hydroxylated α-cristobalite SiO$_2$(101) (single silanols, 4.9 OH/nm²), band of the Si-O stretch of O bonded to Ge and Si (mixed with the Ge-O stretch of O bonded to Ge and Si; one mode per cell) at the reacting site after the step Ge-O-H* + Hf(NMe2)4 → Ge-O-Hf(NMe2)3* + HNMe2 (earlier: GeCl4 binds at O-H and loses Cl as HCl, then H2O replaces the grafted group's Cl with OH, releasing HCl (three times)), 1.6 nm² cell / rev-vdW-DF2 (remark: the product may have lower forms) / mean bond distance of the stretching bonds 1.615 Å
uncoated RuAl(110) substrate, ordered monolayer of the thiol C11H25NS (R-SH → RS* + ½ H2, R = 11-aminoundecyl) / BEEF-vdW on rev-vdW-DF2 geometries (remark: this kind of calculation missed its lab check; r2SCAN+rVV10's magnetism here may be an artefact) / grafting density σ with minimum energy per molecule (σ = 3.19, 3.99 or 5.32) 3.99 molecules/nm²
adsorbed SiHN(C(CH$_3$)(NCH$_3$))(CH$_3$) on the Co/Si-terminated (110) surface of CoSi$_2$ / optB88-vdW//rev-vdW-DF2 (remark: the same calculation in rev-vdW-DF2 missed its lab check) / formation energy referenced to gas-phase CH$_4$, NH$_3$, SiH$_4$ and H$_2$ 2.31 eV
diamond-cubic germanium (space group Fd$\bar{3}$m), H$_{i}$-C$_{Ge}$, at the measured lattice, charge 0, C3v symmetry / r2SCAN meta-GGA / H–C bond length at the defect (64-site supercell, single k-point) 1.112 Å / net integrated spin magnetization 1 μB
ordered Mg$_{0.5}$Zn$_{0.5}$O (space group Pmc2$_1$), point defect W$_{Zn}$, an ordered alloy / DD-RSH-CAM / d$_{min}$(W–O), q = +1 1.93 Å / off-center distance of the W dopant, charge state +1 0.33 Å / d$_{min}$(W–O), q = 0 1.79 Å / off-center distance of the W dopant, charge state 0 0.41 Å
the reaction MoO2Br2* → MoOBr2* + O* on Mo(321) precovered with 10.8 O per nm², 1.11 nm² cell / r2SCAN+rVV10//rev-vdW-DF2 (remark: the same calculation in rev-vdW-DF2 missed its lab check on clean surfaces' barriers; the layer rearranges into a higher form than its reference, and a lower one may exist; the barrier may be too high, as the path starts above the reactants' lowest state; the saddle has no imaginary mode on a rigid slab; the surface itself rearranges) / activation energy from the adsorbed reactant 1.20 eV
amorphous Si$_{36}$O$_{75}$H$_6$ cell representing SiO$_2$ with one OH per six silicon atoms, reaction Si-O + CH3OH → Si-OCH3 + H-O of one molecule with one Si-O bond, at one 1.64 Å bond picked as typical, with the attacked Si bonded to 4 O, and the leaving O to 2 Si at an angle of 132° to the bond / rev-vdW-DF2 on r2SCAN+rVV10 geometries (remark: barely checked against measurements; the glass is a bond-switching model; probably about 0.2 eV too low, to judge by coupled cluster on molecules; leaves out any barrier to the bond's final parting) / reaction barrier measured from the molecule's most stable state beside the bond 2.07 eV
alpha-tellurium dioxide (space group P4$_1$2$_1$2), point defect Ag$_{Te}$ / r2SCAN with HSE06 band edges / maximum stable charge state 1 e / lowest stable net charge -3 e
monoclinic hafnium oxide (space group P2$_1$/c), point defect Rh$_{Hf}$, charge 0, spin 1/2, about C1 symmetry, nucleus: O with 3 Hf at 2.15 to 2.30 Å and 1 Rh at 2.17 Å, 2.17 Å from the atom with the most spin / PBEsol on HSE06 geometries / a$_{iso}$(¹⁷O) -5.70 MHz / ¹⁷O anisotropic HFCC A$_{aniso}$ (A∥ = A$_{iso}$ + 2A_aniso) -2.20 MHz / ¹⁷O quadrupolar coupling constant C$_Q$ -3.64 MHz / integrated spin magnetization in the atom's Voronoi volume 0.011 electrons
Au_6 on F-terminated TiN(111), F filling every site of the next N layer, lowest flat-lying form / r2SCAN+rVV10 (remark: an idealized termination) / minimum Au–Au distance within the cluster 2.60 Å / distance to the nearest surface F atom 3.13 Å / total Bader charge of the cluster 0.10 e / Σm_Hirshfeld over the cluster atoms (spin only) 0.0 μB / cluster–support adhesion energy, E$_{adh}$ (gas-phase cluster fixed in the adsorbed geometry as reference, positive for binding) 1.04 eV
second transition state in the aqueous cleavage of the Si-Si bond of SiH(SiH3)F-SiH3 (a cluster model of silicon) by OH⁻ with N(CH3)4⁺, 3 further explicit waters, etchant at 1 mol/L, its parts already together, associative path; at this point: Si-Si breaks and H transfer / ωB97M-V/SMD//B3LYP-D4 / Wiberg index of the scissile Si–Si bond to the leaving group 0.07 / IAO partial charge of the central Si 1.27 e / IAO partial charge of the leaving silicon atom -0.28 e
adsorbed CH$_3$OH on Ru(10$\bar{1}$5) bearing 0.6 preadsorbed 4-isopropyltoluene (p-cymene) molecules per nm², 1.69 nm² cell, cymene: p-cymene / rev-vdW-DF2 (remark: this method missed its lab check on clean surfaces; the search may have missed a lower arrangement of the layer; the clean surface's cell may differ in width) / E$_{ads}$ − E$_{ads}$(clean surface), positive if weaker 0.08 eV
Au_1 on Re(0001) / transition-state theory on RPBE with r2SCAN+rVV10's prefactor (remark: the same calculation in r2SCAN+rVV10 missed its lab check on barriers) / per-path rate constant for hopping in the lowest-barrier direction at 25 °C 1.3e+09 s⁻¹ / per-path rate constant for hopping in the lowest-barrier direction at 100 °C 5.3e+09 s⁻¹ / per-path rate constant for hopping in the lowest-barrier direction at 250 °C 2.7e+10 s⁻¹ / per-path rate constant for hopping in the lowest-barrier direction at 400 °C 6.5e+10 s⁻¹
SiHCl$_3$* → SiCl$_3$* + H* on Cl-precovered, Si-terminated tetragonal WSi$_2$(112) (8.0 Cl/nm²), 1.24 nm² cell / r2SCAN+rVV10//rev-vdW-DF2 (remark: the same calculation in rev-vdW-DF2 missed its lab check on clean surfaces' barriers; the surface itself rearranges; the layer rearranges into a lower form than its reference; counts from the reactant's rearranged layer; the top may be too high, as its layer is in a higher form than the reactant's; may include a further rebuilding of the surface) / activation energy from the adsorbed reactant 2.95 eV
MoO$_2$Br$_2$* → MoO$_2$Br* + Br* on the Si-terminated Mo$_3$Si(110) surface with 7.4 CH$_3$/nm² preadsorbed, 1.35 nm² cell / rev-vdW-DF2 (remark: the layer has a lower arrangement that the search missed; the surface itself rearranges; the layer rearranges into a higher form than its reference, and a lower one may exist) / length of the breaking Mo-Br bond in the transition state 3.08 Å / modulus of the imaginary harmonic frequency of the transition structure on a rigid slab 51 cm-1 / net Bader charge on the adsorbate in the activated complex -2.79 e / zero-point energy contribution to the forward activation barrier -0.01 eV
aqueous In-N scission with HF as the etching species (In(NH$_2$)$_2$(NH$_3$)-NHIn(NH$_2$)$_2$(NH$_3$) cluster for InN), 3 further explicit waters, etchant at 1 mol/L, a path on which the metal first binds the new group / ωB97M-V/SMD//B3LYP-D4 (remark: this method missed its lab check; the change with temperature is unreliable; the metal has fewer neighbors than in many solids, so may react far more easily than its film; the metal may hold too few waters; ωB97M-V's barriers on metals are below measured ones; forms with a further bridge, which can be much lower, were left out) / activation free energy at 80 °C (largest rise from the reactants or any earlier minimum) 53.7 kJ mol⁻¹ / per-bond log10 TST rate (rate in s⁻¹) for 1 M etchant at T = 80 °C 4.9
amorphous In-Ga-Zn oxide (In:Ga:Zn = 1:3:6), O atom (bonded to 1 In and 2 Zn; 3.41 Å from the defect) at interstitial H (charge -1; as a hydroxyl; nearest metals Zn at 2.6 Å, Zn at 2.6 Å, Zn at 2.6 Å, Ga at 2.7 Å and Zn at 2.7 Å) / r2SCAN meta-GGA (remark: such values missed their lab check; a learned potential made the glass; metals trap two of the electrons, and in HSE06 such forms are almost never as stable as charge +1; includes a lasting rearrangement of the glass) / electric quadrupole coupling constant C_Q of the O-17 nucleus -1.82 MHz / quadrupole asymmetry parameter η 0.54
perovskite SrZrO3 with 2 Na for Sr and 1 O vacancy in 8 formula units, lowest arrangement found, stress-free, space group Pm / r2SCAN+rVV10 (remark: not checked against measurements) / Na effective coordination number 4.9 / largest Na displacement magnitude u$_{max}$ from ideal positions 0.38 Å / mean Zr–X distance (X = bonded atom) 2.081 Å / minimum bond length around Zr 1.950 Å / Zr effective coordination number 5.7 / largest Zr displacement magnitude u$_{max}$ from ideal positions 0.23 Å
amorphous In-Ga-Zn-O (In:Ga:Zn = 1:1:2), Ga atom (neighbours O at 1.86, 1.90, 1.94, 2.05 and 2.07 Å; nearest metal Ga at 2.77 Å; 2.53 Å from the defect) at interstitial H (charge +1; as a hydroxyl; nearest metals Ga at 2.5 Å, In at 2.6 Å, In at 2.7 Å, Ga at 2.9 Å and Zn at 3.0 Å) / HSE06 ΔSCF on r2SCAN geometries (remark: not checked against measurements; a learned potential made the glass; without the cell's charged background, about 0.2 eV higher per unit of positive charge) / Ga 2p binding energy relative to the average for gallium in the defect-free film 0.32 eV
Cr solute at the Σ5(210)[001] STGB in fcc Cu, most stable site, one solute atom per 0.86 nm² / r2SCAN meta-GGA / distance from the Cr solute to the nearest Cu atom 2.65 Å / Bader charge on the Cr solute atom 0.77 e / Hirshfeld magnetic moment of the Cr solute 3.69 μB / Voronoi polyhedral volume of the Cr solute atom 14.1 Å³
anatase TiO$_2$(001) hydroxylated to 4.7 terminal OH groups/nm², Ti atom (in Br3Ti; bonded to 3 Br, and to 2 O of the surface) of the adsorbed product of the step O-H* + TiBr4 → O-TiBr3* + HBr, coverage 0.78 per nm² / PBEsol ΔSCF on r2SCAN+rVV10 geometries (remark: its lab check passed, but had no case like this; the real surface's full reconstruction is left out; its calibration, in a metal, may not carry over; the product may have lower forms; less sure for a transition metal in a compound) / E$_B$(Ti 2p3/2) (adsorbate-free surface E$_{vac}$ = 0, calibrated to one experimental line) 462.60 eV
La+W co-substituted HfO$_2$ with the tetragonal P42/nmc structure (cation-site fractions: 6.25% La, 3.12% W), stress-free, one quasi-random Hf29La2WO64 cell / r2SCAN+rVV10 (remark: the tetragonal cell is distorted, and is tetragonal only on average) / Q$_{Bader}$(Hf), mean 2.74 e / Q$_{Bader}$(W), mean 3.10 e / Q$_{Bader}$(O), mean -1.36 e
4H-silicon carbide, vanadium atom occupying a Si lattice site adjacent to a C-on-Si antisite defect, 4H polytype, charge -1, spin 1, on the quasi-cubic site of Si and the quasi-cubic site of Si, about C1 symmetry, nucleus: Si with 4 C at 1.83 to 1.90 Å, 3.11 Å from the atom with the most spin / r2SCAN on HSE06 geometries / integrated spin magnetization in the atom's Voronoi volume 0.012 electrons
Al(dmap)I2 adsorbed on Al-terminated NiAl(100), dmap: 1-dimethylamino-2-propoxide / r2SCAN+rVV10//rev-vdW-DF2 (remark: the same calculation in rev-vdW-DF2 missed its lab check on binding energies; some starts fell apart, so it may be short-lived) / ΔG$_{ads}$ (harmonic approximation, 200 °C, 10 Pa) -1.60 eV / ΔG$_{ads}$ (harmonic approximation, 300 °C, 10 Pa) -1.30 eV / ΔG$_{ads}$ (harmonic approximation, 400 °C, 10 Pa) -1.00 eV